DFT results

* O interstitial in low-density amorphous InGaZnO4 (4.75 g/cm³), charge -2, as an oxide ion, with O bonded to Zn at 2.04 Å, In at 2.13 Å, In at 2.22 Å, In at 2.23 Å: DFT-r2SCAN (remark: a learned potential made the glass) highest harmonic vibrational frequency of the defect atoms (host fixed) 471 cm^-1, Bader charge on that O atom -1.30 e